DFT-PBEsol predicts that Sr2ScReO6 (Fm-3m) (remark: doubtful) has a spin polarisation near the Fermi level of 20.57 % and a maximum local spin moment of 0.413 μ_B.

DFT-r2SCAN gives ScMo4Cr2O17 (P-3m1) a maximum local spin moment of 2.350 μ_B.

MEAM (force field) predicts that B2 MgLi (No. 221) (pressure: 1.5 GPa) has a volume per atom of 18.5 Å^3/atom.

PBE+D3(BJ) gives hafnium trisulphide (No. 11) a volume per atom of 19.8 Å^3/atom.